Simulation summary

Formula & Space group & Case & Theory & Remark & Result \\
\hline
KZC & Pnma, no. 62 & - & r²SCAN+rVV10 & - & net magnetic moment μ 0.00 Bohr magnetons per atom \\
tetragonal GaMn$_3$Cr$_2$ & No. 123 & - & r²SCAN & - & maximum on-site magnetic moment 3.77 Bohr magnetons; magnetisation μ$_{0M}$ 0.66 T; absolute DOS spin polarization at E$_F$ 14 % \\
YCu2P2 & P-3m1 & - & r²SCAN & - & shear modulus G 47 GPa; modulus of elasticity 123 GPa \\
cubic AlIn$_7$P$_8$ & No. 216 & interstitial iron (Fe$_\text{i}$) & r²SCAN+rVV10 & - & Fe–host binding energy for a single guest atom -2.54 eV; V(host + one Fe atom) − V(host) 8.1 Å³; change in total cell magnetisation on addition of one iron atom 2 Bohr magnetons \\
2H-NiSrO$_3$ & - & (10-10) face & band alignment (HSE06, as a correction to r²SCAN+U+rVV10) & the crystal distorts in a learned potential & conduction-band discontinuity with respect to InP (HSE06 hybrid functional, lowest-energy surface) 1.65 eV; HSE06 valence band offset (hole barrier) from InP at the most stable surface -0.04 eV \\
PbFCl-type BaClF & - & - & HSE06 & - & calculated min. direct gap 6.83 eV \\
gamma-brass Cd$_8$Ag$_5$ & - & (110) face & r²SCAN & - & vacuum work function 4.30 eV \\
triclinic MoAl$_{15}$Y$_{16}$O$_{48}$ & No. 2 & - & r²SCAN0 & the magnetic order is undecided & net magnetic moment μ 0.04 Bohr magnetons per atom \\